Computed values

| Formula | Space group | Method | Remark | Result |
|---|---|---|---|---|
| B5N2P2Sb | R3m | r2SCAN+SOC | - | volume 10.6 Å³ per atom |
| Sr2K2NiO2Te2 | I4/mmm | r²SCAN | not the ground state | energy of formation -1.50 eV per atom |
| BaAu2Si2 | I4/mmm | PET-MAD-S 1.6 (machine-learned potential) | - | shear modulus (Hill average) 37.04 GPa; Young's modulus (Hill average) 96.05 GPa; elastic constant C11 107.9 GPa; elastic constant C12 52.74 GPa; elastic constant C13 65.48 GPa; elastic constant C33 133.9 GPa |
| CuGaSiSe4 | I-4 | GGA-PBEsol | - | energy of formation -0.44 eV per atom |